- HfTaNb<sub>5</sub>N<sub>7</sub> (Cm): MACE-MPA-0 (machine-learned potential) shear modulus (Hill average) 83.80 GPa, Young's modulus (Hill average) 229.8 GPa, Poisson's ratio (Hill average) 0.371, longitudinal speed of sound in a polycrystal 6.479 km/s, transverse speed of sound in a polycrystal 2.931 km/s, elastic Debye temperature 439.6 K
- GaNbO<sub>4</sub> (Cmmm): PET-OMat-S (machine-learned potential) shear modulus (Hill average) 92.52 GPa, Young's modulus (Hill average) 235.4 GPa, highest zone-centre vibration of the computed cell 771.0 cm⁻¹
- hexagonal diamond Si (P63/mmc): PBE shear modulus (Hill average) 61.91 GPa, Young's modulus (Hill average) 150.7 GPa, energy relative to the diamond structure 10.82 meV/atom, Poisson's ratio (Hill average) 0.217, Vickers hardness (empirical estimate) 9.349 GPa; vs experiment: Si (Fd-3m): shear modulus 68.1 GPa (treated as isotropic solid), Young's modulus 169 GPa (along cantilever length), microindentation hardness 11.27 GPa; Si (diamond cubic, Fd-3m): Poisson's ratio 0.28 (300 K, (100) orientation)
- Rh: GFN1-xTB (tight binding) shear modulus (Hill average) 85.53 GPa, Young's modulus (Hill average) 223.6 GPa, elastic constant C11 297.8 GPa, elastic constant C12 141.1 GPa, elastic constant C44 90.70 GPa; vs experiment: shear modulus 150 GPa (fcc, 293 K), Young's modulus 386 GPa (293 K, 99% purity), C11 413 GPa (single crystal), C12 194 GPa (fcc, 300 K), C44 184 GPa (fcc, 300 K)
- ordered TiS<sub>0.5</sub>Se<sub>1.5</sub> (P3m1): PBE+D3(BJ) shear modulus (Hill average) 17.96 GPa, Young's modulus (Hill average) 47.58 GPa, elastic constant C11 128.1 GPa, elastic constant C12 43.26 GPa, elastic constant C13 19.53 GPa, elastic constant C33 46.33 GPa
- ordered Mg<sub>0.5</sub>Hg<sub>0.5</sub>Se (P-4m2): PBE shear modulus (Hill average) 14.80 GPa, Young's modulus (Hill average) 39.89 GPa, elastic constant C11 69.76 GPa, elastic constant C12 25.93 GPa, elastic constant C13 37.48 GPa
- SnSi<sub>11</sub> (Cm): PET-OMat-S (machine-learned potential) shear modulus (Hill average) 54.60 GPa, Young's modulus (Hill average) 133.5 GPa, Poisson's ratio (Hill average) 0.223, Vickers hardness (empirical estimate) 8.244 GPa, longitudinal speed of sound in a polycrystal 7.450 km/s, transverse speed of sound in a polycrystal 4.450 km/s
- ordered Cd<sub>0.5</sub>Zn<sub>0.5</sub>Se (P3m1): PBE+D3 shear modulus (Hill average) 18.83 GPa, Young's modulus (Hill average) 50.70 GPa, elastic constant C11 79.58 GPa, elastic constant C12 43.71 GPa, elastic constant C13 36.76 GPa
- marcasite-type RuAs2 (Pnnm): PBEsol shear modulus (Hill average) 114.9 GPa, Young's modulus (Hill average) 281.3 GPa
- PdNi<sub>3</sub>SiGe<sub>3</sub> (Pm): MACE-MPA-0 (machine-learned potential) shear modulus (Hill average) 54.31 GPa, Young's modulus (Hill average) 143.2 GPa, Poisson's ratio (Hill average) 0.319, longitudinal speed of sound in a polycrystal 5.093 km/s, transverse speed of sound in a polycrystal 2.628 km/s, elastic Debye temperature 363.9 K
- WO2Te (P4/mmm): PET-OMat-S (machine-learned potential) shear modulus (Hill average) 55.66 GPa, Young's modulus (Hill average) 139.3 GPa, elastic constant C11 413.8 GPa, elastic constant C12 42.04 GPa, elastic constant C13 19.34 GPa, elastic constant C33 82.29 GPa
- Cd<sub>6</sub>S<sub>5</sub>Se (P3m1): PET-MAD-S 1.6+D3(BJ) (machine-learned potential) shear modulus (Hill average) 14.02 GPa, Young's modulus (Hill average) 39.04 GPa, elastic constant C11 80.73 GPa, elastic constant C12 54.39 GPa, elastic constant C13 45.55 GPa, elastic constant C33 90.36 GPa